First-principles data

formula, space group, system, experiment, method, remark, result
Li4Co3Ge, R32, -, -, DFT-PBE, -, largest atomic spin magnetic moment 1.240 μ_B
Cd2MnZnTe4, Cm, -, -, PBEsol+U, -, largest atomic spin magnetic moment 4.472 μ_B
V2SnO5, Cmc2_1, -, -, PBE+U, -, largest atomic spin magnetic moment 1.870 μ_B
HfZr2MoO8, P-4m2, -, -, vdW-DF-C09, -, largest atomic spin magnetic moment 1.650 μ_B
La3RuAl2O9, Cmmm, -, -, r2SCAN+rVV10, doubtful, largest atomic spin magnetic moment 0.365 μ_B
MgFe2O4, I4_1/amd, -, "MgFe2O4 (spinel, Fd-3m): ordered moment = 3.89 μB (for Fe, Fe3+ on tetrahedral A site, 14 mol% Mg on A sites, neutron diffraction)", DFT-PBEsol, -, largest atomic spin magnetic moment 3.665 μ_B
CeLaZn4, Imm2, "+1.5% biaxial strain in the (001) plane, other dimensions held", -, DFT-PBEsol, -, largest atomic spin magnetic moment 0.433 μ_B; total energy per atom referenced to zero strain 4.414 meV atom⁻¹; average of the two in-plane principal stresses (tension taken as positive) 2.119 GPa
Ta2VRu3B3, Pmma, -, -, DFT-PBE, -, largest atomic spin magnetic moment 0.100 μ_B